In experiments on unstrained MnSe (Fm-3m), the refractive index is 2.83 (extrapolated to infinite wavelength). With HSE06, we obtain for manganese(II) selenide in P3̄m1 (+2% biaxial strain in the (0001) plane) a photon energy at which the absorption coefficient reaches 10 μm⁻¹ of 3.253 eV, a reflectance at 589 nm of 19.78 %, a refractive index at 589 nm of 2.602, an optical extinction coefficient at a wavelength of 589 nm of 0.000, a refractive index at 193 nm of 2.181 and an optical extinction coefficient at a wavelength of 193 nm of 1.210.
In experiments on unstrained SiC (6H, P63mc), the refractive index is 2.7. Calculations on moissanite-6H (carborundum) (+2.25% shear strain between [1-100] and [11-20]) with PBEsol yield a photon energy at which the absorption coefficient reaches 10 μm⁻¹ of 4.435 eV, a reflectance at 589 nm of 22.97 %, a refractive index at 589 nm of 2.841, an optical extinction coefficient at a wavelength of 589 nm of 0.000, a refractive index at 193 nm of 3.848 and an optical extinction coefficient at a wavelength of 193 nm of 1.990.
In experiments on MoSe2 (2H, P63/mmc), the refractive index is 4.8 (at 630 nm, Kramers-Kronig reflectivity). With HSE06+D3, we obtain for molybdenum(IV) selenide in P6̄m2 a photon energy at which the absorption coefficient reaches 10 μm⁻¹ of 2.103 eV, a reflectance at 589 nm of 37.42 %, a refractive index at 589 nm of 4.093, an optical extinction coefficient at a wavelength of 589 nm of 0.475, a refractive index at 193 nm of 2.195 and an optical extinction coefficient at a wavelength of 193 nm of 2.317.
As measured, unstrained TiO2 (anatase, I41/amd) has a refractive index of 2.5612 (at 589.3 nm). Calculations on anatase TiO2 in I41/amd (-1.5% uniaxial strain along [100], other dimensions held) with LAK yield a photon energy at which the absorption coefficient reaches 10 μm⁻¹ of 3.403 eV, a reflectance at 589 nm of 19.49 %, a refractive index at 589 nm of 2.581, an optical extinction coefficient at a wavelength of 589 nm of 0.000, a refractive index at 193 nm of 1.908 and an optical extinction coefficient at a wavelength of 193 nm of 1.064.